formula & system & method & remark & EB(O 1s) − ⟨EB(O 1s, defect-free film)⟩ [eV] \\
\hline
low-density amorphous structure of InGaZnO4 at 4.75 grams per cubic centimetre & O atom (neighbours Ga at 1.85 Å (which has 3 O), Ga at 1.87 Å (5 O), Zn at 1.90 Å (4 O); 2.91 Å from the defect) at interstitial H (charge -1; as H on metal; nearest metals Ga at 1.5 Å, In at 3.0 Å, Ga at 3.2 Å, Ga at 3.4 Å and Ga at 3.5 Å) & r²SCAN ΔSCF & not checked against measurements; a learned potential made the glass; usually not the lowest form at this charge; without the cell's charged background, about 0.2 eV higher per unit of positive charge & -0.40 \\